First-principles data

Compound; Method; Valence-band offset (film minus the substrate) [eV]; Conduction-band offset (film minus the substrate) [eV]
rhombohedral LaCuO2(01-12)/cubic InP(100) junction; r2SCAN+rVV10 with HSE06 band edges; -1.49; 0.94
hexagonal CdS(0001)A/trigonal Ge2As2Te5(0001) junction; r2SCAN+rVV10 with HSE06 band edges; -0.77; 0.97